First-principles data

lanthanum tin germanide La<sub>5</sub>Sn<sub>2</sub>Ge<sub>2</sub> (Cmce, no. 64) by r²SCAN → DOS at E<sub>F</sub> with SOC 0.35 per eV per atom
V-In-Sn compound V<sub>2</sub>InSn<sub>2</sub> (Cmce, no. 64) by r²SCAN → DOS at E<sub>F</sub> with SOC 0.41 per eV per atom
La3Rh6Bi5 (Pmmn) by r²SCAN → DOS at E<sub>F</sub> with SOC 0.57 per eV per atom
Li-Cd-Pb compound Li<sub>6</sub>CdPb (R-3m, no. 166) by r²SCAN → DOS at E<sub>F</sub> with SOC 0.31 per eV per atom
Sr-Ti-Ir-Al compound SrTiIr<sub>2</sub>Al (I-4m2, no. 119) by r²SCAN → DOS at E<sub>F</sub> with SOC 0.54 per eV per atom
samarium gold arsenide SmAuAs<sub>2</sub> (Pnma, no. 62) by r²SCAN → DOS at E<sub>F</sub> with SOC 0.11 per eV per atom
Ta-V-Mo compound Ta<sub>4</sub>VMo<sub>5</sub> (P4/mmm, no. 123) by r²SCAN → DOS at E<sub>F</sub> with SOC 0.62 per eV per atom
Hf-Nb-Al compound Hf<sub>4</sub>NbAl<sub>3</sub> (P4/mmm, no. 123) by r²SCAN → DOS at E<sub>F</sub> with SOC 0.27 per eV per atom, cohesive energy E<sub>c</sub> including the spin-orbit interaction 5.47 eV/atom